With r2SCAN, we obtain for Ba4NaSb3O12 [Im-3m, cubic] a ΔHf of -2.4 eV atom⁻¹.